Calculated properties

With r2SCAN, we obtain for PtAg2BaSi (space group I4mm) a density of 8.677 g/cm³, a mean distance to the nearest neighbour of 2.621 Å, a lattice constant a of 4.593 Å, a lattice constant c of 10.46 Å and a mean distance from the Ag site to its 4 nearest neighbours of 2.734 Å.